ωB97M-V//ωB97X-D3(BJ) predicts that the gas-phase reaction MoO2Br2 + SiH(OSiH3)3 → MoH(O)2Br + SiBr(OSiH3)3 (second reactant: a molecular model of a hydride; surface modeled: silica) (remark: not checked against measurements) has a free enthalpy of reaction Δ_rG at 300 °C and 1 bar of 19.0 kJ/mol and a free enthalpy of reaction Δ_rG at 400 °C and 1 bar of 17.8 kJ/mol.

ωB97M-V//ωB97X-D3(BJ) predicts that the vapor-phase conversion of W(CO)5 into WH(SiH3)(CO)5 via SiH4 oxidative addition (remark: this method missed its lab check on transition metals' reaction enthalpies; the bond is only partly broken in the product) has a free enthalpy of reaction Δ_rG at 300 °C and 1 bar of -15.1 kJ/mol and a free enthalpy of reaction Δ_rG at 400 °C and 1 bar of -1.7 kJ/mol.